Simulation summary

crystal & space group & system & theory & workfunction [eV] \\
\hline
Ta$_5$Sb$_4$ & I4/m, tetragonal & (001) surface, film thickness 7.0 Å & r2SCAN meta-GGA & 4.58 \\